Computed values

- Na2SrO2 [P-3m1, trigonal]: HSE06+BSE refractive index at 589 nm including excitonic effects 1.996
- SnSi5N8 [I-4]: G0W0+BSE refractive index at 589 nm including excitonic effects 2.240